Compound; Symmetry; System; Theory; Remark; Calculated band-gap energy [eV]
NbPt3S4Se4; #156; at 1 gigapascals; HSE06+D3(BJ); -; 0.00
C6H4Br2O2S; #7; -; DSH; -; 5.87
Na2Se; #224; same cell size and shape as Ag2Se; TM; -; 1.60
LaGaN2; #152; -; TASK; -; 3.84
C2H4Sb4; P21/c; -1% biaxial strain in the (010) plane; HSE12s; -; 0.00
RbKH2I4; #97; uniaxially strained by +3% along [100]; PBEsol; -; 3.75
Zr2Ti2CN3; #160; [0001] axis strained by +2.4%, remaining dimensions unchanged; revTPSS; -; 0.00
Sc6MoO12; #148; -; MS-B86bl; -; 2.83
BaAuGa2; #63; -; HSE06; -; 0.00
AuCu; #221; -; GW (G₀W₀@PBEsol); -; 0.00
HfTiMo2O10; P-1; +2.4% uniaxial strain along [001]; HSE06; -; 3.74
PdFe5B2; #71; -; HSE06; doubtful: it relaxed to a cell whose proportions differ from the given one's by over 8%; 0.00
Mn5B2Ga; #140; -; PBEsol; -; 0.00
YLi2Sn2; #129; -; HSEsol; -; 0.00
Mg2PdH4; #139; -; HSE06; -; 0.00
Cr3FeS4; #121; same cell size and shape as Cu3FeS4; HISS; -; 0.00
Sr2InBi5; #65; +2.25% shear deformation between [100] and [010]; r2SCAN; -; 0.00
Sc2In3Ga2N7; #107; at 2 gigapascals; PBEsol; -; 0.00
TiMo2Se6; #156; +3.6% shear deformation between [1-100] and [11-20]; rev-vdW-DF2; -; 0.00
NiRu7; P-6m2; -1.5% biaxial strain in the (10-10) plane, other dimensions held; SCAN; -; 0.00
PtIn2GeO6; #146; -; HSE06; -; 0.00
PdAu2InBi; #156; -; r2SCAN; -; 0.00
Pb4CaTe5; #166; -; GW (G₀W₀@HSE06); -; 1.43
RbTaP2O8; #12; -; HSE06; -; 5.03
Sc5MnPd4; #123; ISPIN = 1; HSE06; -; 0.00
Zr2Te; #194; same cell size and shape as Ti2Te; LDA (VWN); -; 0.00
CdAl4As2P2S; #6; (001) in-plane biaxial strain of -1.5%; HSEsol; -; 1.94
Fe2CoPt; #187; -; r2SCAN; -; 0.00
Ag2ZnGeSSe3; #8; -; PBEsol; -; 0.00
CuInCl4; C2/m; -; PBE0; -; 2.31
Hg2SeTe; #156; -; HSE06; -; 0.00
VCu8; I4/mmm; +3% uniaxial strain along [001]; HSE06; not the ground state; 0.00